SrYAu2 (P4/mmm); DFT (r2SCAN); mean net atomic charge of Sr from Bader analysis 1.34 e; mean net atomic charge of Y from Bader analysis 1.75 e; mean net atomic charge of Au from Bader analysis -1.54 e
ScNiGa4 (Cmcm); DFT (r2SCAN); mean net atomic charge of Sc from Bader analysis 1.53 e; mean net atomic charge of Ni from Bader analysis -0.81 e; mean net atomic charge of Ga from Bader analysis -0.18 e
Ce2VZnAs2O2 (P-4m2); DFT (r2SCAN); mean net atomic charge of Ce from Bader analysis 1.99 e; mean net atomic charge of V from Bader analysis 0.96 e; mean net atomic charge of Zn from Bader analysis 0.35 e; mean net atomic charge of As from Bader analysis -1.34 e; mean net atomic charge of O from Bader analysis -1.31 e
Rb8At3Br4 (C2/m); r2SCAN+rVV10; mean net atomic charge of Rb from Bader analysis 0.80 e; mean net atomic charge of At from Bader analysis -0.81 e; mean net atomic charge of Br from Bader analysis -0.87 e
CsLiPbF6 (P312); DFT (r2SCAN); mean net atomic charge of Cs from Bader analysis 0.95 e; mean net atomic charge of Li from Bader analysis 0.92 e; mean net atomic charge of Pb from Bader analysis 2.48 e; mean net atomic charge of F from Bader analysis -0.73 e
LaNiPdGa (R3m); DFT (r2SCAN); mean net atomic charge of La from Bader analysis 1.49 e; mean net atomic charge of Ni from Bader analysis -0.56 e; mean net atomic charge of Pd from Bader analysis -0.96 e; mean net atomic charge of Ga from Bader analysis 0.03 e
ZrMn2 (P63/mmc); DFT (r2SCAN); mean net atomic charge of Zr from Bader analysis 1.13 e; mean net atomic charge of Mn from Bader analysis -0.57 e
C20H36N6NiS2 (P-1); r2SCAN+rVV10; mean net atomic charge of N from Bader analysis -1.26 e; mean net atomic charge of H from Bader analysis 0.07 e; mean net atomic charge of Ni from Bader analysis 0.91 e; mean net atomic charge of C from Bader analysis 0.19 e; mean net atomic charge of S from Bader analysis 0.13 e
EuPtSb (Pnma); DFT (r2SCAN); mean net atomic charge of Eu from Bader analysis 1.38 e; mean net atomic charge of Pt from Bader analysis -1.23 e; mean net atomic charge of Sb from Bader analysis -0.15 e
RbLiSO3·2H2O (Cm); DFT (r2SCAN); mean net atomic charge of Rb from Bader analysis 0.90 e; mean net atomic charge of Li from Bader analysis 0.90 e; mean net atomic charge of H from Bader analysis 0.63 e; mean net atomic charge of S from Bader analysis 2.59 e; mean net atomic charge of O from Bader analysis -1.38 e
MnC10O2N8H8 (P-1); r2SCAN+rVV10; mean net atomic charge of Mn from Bader analysis 1.64 e; mean net atomic charge of C from Bader analysis 0.89 e; mean net atomic charge of O from Bader analysis -0.65 e; mean net atomic charge of N from Bader analysis -1.26 e; mean net atomic charge of H from Bader analysis 0.10 e
CaTi4Rh5 (P4/mmm); DFT (r2SCAN); mean net atomic charge of Ca from Bader analysis 1.27 e; mean net atomic charge of Ti from Bader analysis 1.48 e; mean net atomic charge of Rh from Bader analysis -1.44 e
Ca2Ni4Ge3P (P4mm); DFT (r2SCAN); mean net atomic charge of Ca from Bader analysis 1.40 e; mean net atomic charge of Ni from Bader analysis -0.21 e; mean net atomic charge of Ge from Bader analysis -0.37 e; mean net atomic charge of P from Bader analysis -0.83 e
GdPtAs (P63/mmc); DFT (r2SCAN); mean net atomic charge of Gd from Bader analysis 1.74 e; mean net atomic charge of Pt from Bader analysis -1.11 e; mean net atomic charge of As from Bader analysis -0.63 e
Y2Sc2BCl5 (C2/m); DFT (r2SCAN); mean net atomic charge of Y from Bader analysis 1.71 e; mean net atomic charge of Sc from Bader analysis 1.61 e; mean net atomic charge of B from Bader analysis -2.54 e; mean net atomic charge of Cl from Bader analysis -0.82 e
CaCu5-type GdFe5; DFT (r2SCAN); mean net atomic charge of Gd from Bader analysis 1.46 e; mean net atomic charge of Fe from Bader analysis -0.29 e